{"formula": "Al2YBiO6", "sg": "#8", "xc": "r2SCAN", "remark": "doubtful: the cell and its end members may not have kept one structure", "alloy formation enthalpy from the C2/m parent compounds AlBiO3 and AlYO3 [meV/atom]": 32.86}